Calculations on an antiparallel bilayer of HfS2 sliding from AbC AcB to AbC BaC stacking (under a vertical pressure of 4 GPa, sites lettered from the bottom, anions in capitals) with optB86b-vdW (remark: not checked against measurements; sensitive to the choice of valence shells) yield a sliding barrier of 33.00 meV per unit cell, a sliding barrier per area of 2.920 meV/Å² and a peak interlayer shear stress of 701 MPa.

Calculations on an antiparallel SnS2-on-HfS2 bilayer along the AbC AcB → AbC BaC sliding path (registry given bottom first, anions in caps, strained to a shared lattice constant a) with r²SCAN+rVV10 (remark: not checked against measurements) yield a sliding barrier (out of AbC AcB stacking) of 18.58 meV per unit cell, a sliding barrier per area (out of AbC AcB stacking) of 1.618 meV/Å², a sliding barrier (out of AbC BaC stacking) of 8.83 meV per unit cell and a peak interlayer shear stress (out of AbC AcB stacking) of 357 MPa.

Calculations on a parallel MoSe2 bilayer whose stacking order changes from AbA BcB to AbA CaC as one layer slides over the other (out-of-plane pressure of 0.5 GPa, stacking labeled bottom to top, anions in uppercase) with optB86b-vdW (remark: not checked against measurements; sensitive to the choice of valence shells) yield a sliding barrier of 20.23 meV per unit cell, a sliding barrier per area of 2.157 meV/Å² and a peak interlayer shear stress of 574 MPa.

With r²SCAN+rVV10, we obtain for a parallel bilayer of GaS on H-MoTe2 sliding from AbA BccB to AbA CaaC stacking (registry given bottom first, anions in caps, strained to a shared lattice constant a) (remark: not checked against measurements) a sliding barrier (out of AbA BccB stacking) of 19.17 meV per unit cell, a sliding barrier per area (out of AbA BccB stacking) of 1.750 meV/Å² and a sliding barrier (out of AbA CaaC stacking) of 9.33 meV per unit cell.

Calculations on bilayer α-In2Se3 (tetrahedral sides facing away from each other) sliding from AbBcA BaCcB to AbBcA CbAaC stacking (out-of-plane pressure of 1 GPa, stacking labeled bottom to top, anions in uppercase) with r²SCAN+rVV10 (remark: not checked against measurements; a layer's own planes slip at some shifts, so it may keep its form only by symmetry; a change to the β form may be easier than sliding) yield a sliding barrier of 33.82 meV per unit cell and a sliding barrier per area of 2.407 meV/Å².

Calculations on an antiparallel bilayer of SnS2 on H-MoTe2 sliding from AbA BaC to AbA CbA stacking (registry given bottom first, anions in caps, strained to a shared lattice constant a) with r²SCAN+rVV10 (remark: not checked against measurements) yield a sliding barrier (out of AbA BaC stacking) of 23.20 meV per unit cell, a sliding barrier per area (out of AbA BaC stacking) of 2.076 meV/Å², a sliding barrier (out of AbA CbA stacking) of 12.78 meV per unit cell and a peak interlayer shear stress (out of AbA BaC stacking) of 467 MPa.

With r²SCAN+rVV10, we obtain for a bilayer of α-In2Se3-type In2S3 (fourfold side up) on α-In2Se3-type In2S3 (fourfold side down) sliding from AbBcA BcAaB to AbBcA CaBbC stacking (stacking sequence read from the bottom up, capital letters denote anions) (remark: not checked against measurements; a change to the β form may be easier than sliding) a sliding barrier (out of AbBcA CaBbC stacking) of 21.86 meV per unit cell, a sliding barrier per area (out of AbBcA CaBbC stacking) of 1.687 meV/Å² and a sliding barrier (out of AbBcA BcAaB stacking) of 20.20 meV per unit cell.

With rev-vdW-DF2, we obtain for R-type (parallel) bilayer InSe sliding from the AbbA BccB state to the AbbA CaaC state (out-of-plane pressure of 0.5 GPa, stacking labeled bottom to top, anions in uppercase) (remark: not checked against measurements; sensitive to the choice of valence shells) a sliding barrier of 25.92 meV per unit cell, a sliding barrier per area of 1.839 meV/Å² and a peak interlayer shear stress of 397 MPa.